1. NaCsSeF6 [P312, No. 149]: PET-MAD-S 1.6+D3(BJ) (machine-learned potential) E_form -2.4 eV atom⁻¹